| compound | symmetry | case | method | remark | result |
|---|---|---|---|---|---|
| Pu$_2$Pt$_2$In | P4/mbm, #127 | - | r2SCAN | not the ground state; doubtful: it includes the strain energy of another functional's geometry | formation energy from the elements -0.99 eV atom⁻¹ |
| Hf4NbC5 | C2/m | Sc substituting for Hf (site 1 of 2), 1 in 12 | OFR2 | - | DOS within ~0.4 eV of E$_F$ 0.213 states/eV per atom |
| Sr$_2$Fe$_2$OS$_2$F$_2$ | I4/mmm, #139 | neutral vacancy on the O sublattice (V$_\text{O}$), 36-atom cell | r2SCAN | doubtful | total spin moment per cell 30 μ_B |
| LiRhS$_2$ | P$\bar{3}$m1, #164 | - | HSE12s | - | stiffness matrix element C44 30.62 GPa; Poisson's ratio (Voigt–Reuss–Hill average) 0.269; longitudinal wave velocity of the polycrystalline aggregate 5.430 km/s; isotropic aggregate V$_S$ 3.054 km/s; elastic Debye temperature θ$_D$ 405.7 K |